DFT results

1. clinopyroxene NaFeGe2O6, (001) facet, 7.9 Å film: WC (remark: not the ground state; doubtful: it includes the strain energy of another functional's geometry) surface energy 1.10 J/m2
2. ScInAl [P-6m2], (11-20) facet, 11.6 Å film: r2SCAN+D3(BJ) surface energy 1.17 J/m2
3. Mg4Au3Ga [P4/mmm], (110) facet, 4.6 Å film: PET-OMat-S (machine-learned potential) surface energy 0.73 J/m2
4. Mg5Zn4Al4 [I4/m], (101) facet, 7.6 Å film: HSE06 (remark: doubtful: it includes the strain energy of another functional's geometry) surface energy 0.81 J/m2
5. CuZnBi [F-43m], (110) facet, 6.6 Å film: BEEF-vdW (remark: doubtful: it includes the strain energy of another functional's geometry) surface energy 0.45 J/m2
6. ordered In0.25Ga0.75N [I-42m], (100) facet, 4.6 Å film: HSE06 surface energy 2.23 J/m2
7. TiIn2 [Cmmm], (100) facet, 4.2 Å film: r²SCAN surface energy 1.11 J/m2
8. ordered Cd0.5Hg0.5S [Pmc2_1], (010) facet, 21.5 Å film: WC (remark: doubtful: it includes the strain energy of another functional's geometry) surface energy 0.23 J/m2
9. TiNiSb [F-43m], (110) surface, 10.4 Å film: MACE-MPA-0 (machine-learned potential) surface energy 1.30 J/m2
10. CaNi4Sn2 [I4/mcm], (101) facet, 5.4 Å film: HSE06 (remark: doubtful: it includes the strain energy of another functional's geometry) surface energy 1.31 J/m2
11. Fe3Co2Pt4 [C2/m], (100) facet, 7.9 Å film: PBEsol surface energy 2.43 J/m2
12. Zr2Pd2AlSb [I-42d], (110) facet, 8.8 Å film: SevenNet-l3i5 (machine-learned potential) surface energy 1.29 J/m2
13. ordered Sr0.8Ca0.2S [I4/mmm], (100) facet, 4.2 Å film: r2SCAN+rVV10 surface energy 0.88 J/m2
14. Ge4C [C2/m], (110) facet, 7.2 Å film: r²SCAN surface energy 1.07 J/m2
15. L10 TaIr, (110) facet, 6.0 Å film: PET-OMat-S (machine-learned potential) surface energy 2.75 J/m2
16. Sr4GaBi [C2/c], (001) facet, 12.3 Å film: r²SCAN surface energy 0.48 J/m2
17. MgSc2Ni [P4/mmm], (110) surface, 6.8 Å film: PBEsol surface energy 1.25 J/m2
18. NiSiSe [Pca2_1], (010) facet, 11.4 Å film: r2SCAN+rVV10 surface energy 0.85 J/m2
19. LaCoPO [P4/nmm], (100) facet, 9.7 Å film: LDA (remark: doubtful: it includes the strain energy of another functional's geometry) surface energy 1.18 J/m2
20. CoNiTe4 [C2/m], (010) facet, 5.7 Å film: AM05 (remark: doubtful: it includes the strain energy of another functional's geometry) surface energy 0.80 J/m2
21. Pd3Se [I-4], (100) facet, 12.6 Å film: PET-OMAD-S (machine-learned potential) (remark: doubtful: the cells may differ in a second way, such as a distortion that only some of them made, so their differences needn't come from the stated change) surface energy 0.84 J/m2
22. Cs2Po5 [C2/m], (001) facet, 5.3 Å film: r²SCAN surface energy 0.17 J/m2
23. Cs5HF4 [I4/m], (110) facet, 20.1 Å film: PBEsol surface energy 0.19 J/m2
24. WMo9 [P4/mmm], (110) surface, 4.4 Å film: HSE06 (remark: doubtful: it includes the strain energy of another functional's geometry) surface energy 3.13 J/m2